Simulation summary

Pt₂AgCu intermetallic (Fm-3m, No. 225)
functional: r2SCAN meta-GGA
remark: doubtful: it includes the strain energy of another functional's geometry
formation energy: 0.1 eV per atom

MoSiC₂ (P3m1, No. 156), at 4 GPa
functional: DFT (PBE)
calculated band gap: 0.0 eV

lithium tin arsenide (LiSn₂As₂) (R-3m, No. 166)
functional: DFT-LDA
remark: without LO-TO splitting
highest zone-center phonon: 264 cm⁻¹

GeSb₂Se₂Te₂, 2D slab, +1.5% uniaxial strain along a shortest lattice vector, other dimensions held
functional: rVV10
remark: doubtful
ionization energy: 6.0 eV

silver vanadium telluride (AgVTe₂) (R-3m, No. 166), on the lattice of AgSbTe2
functional: DFT (PBEsol)
mean distance to the nearest neighbour: 2.945 Å
mean distance from the V site to its 6 nearest neighbours: 2.887 Å

BiScO3 (R3c), -1.5% biaxial strain in the (0001) plane, other dimensions held
functional: LDA+SOC
hole mass (harmonic mean over directions): 1.566 m_e

strontium niobium zirconium oxide (Sr₂NbZrO₆) (P4/mmm, No. 123), at 12 GPa
functional: DFT (PBEsol)
volume: 13 Å³ per atom

molybdenum diboride (P6₃/mmc, No. 194), at 8 GPa
functional: TPSS
density of states within about 0.4 eV of the Fermi level: 0.274 states/eV per atom

Ti3CN2 (P-3m1), +1.5% biaxial strain in the (0001) plane
functional: DFT-LDA
density of states within about 0.2 eV of the Fermi level: 0.382 states/eV per atom
energy relative to the unstrained cell: 7.706 meV/atom
mean in-plane stress, positive in tension: 8.983 GPa

W₂Mo₂SeTe₇ (Pm, No. 6)
functional: rev-vdW-DF2
formation energy: -0.2 eV per atom

ruthenium silicide (RuSi₂) (Fm-3m, No. 225)
functional: PET-MAD-S 1.6 (machine-learned potential)
remark: doubtful: the cell is unstable against strain in DFT
elastic constant C11: 137.1 GPa
elastic constant C12: 142.1 GPa
elastic constant C44: -34.41 GPa

copper cadmium germanium selenide (I-42m, No. 121)
functional: SevenNet-l3i5+D3(BJ) (machine-learned potential)
formation energy: -0.3 eV per atom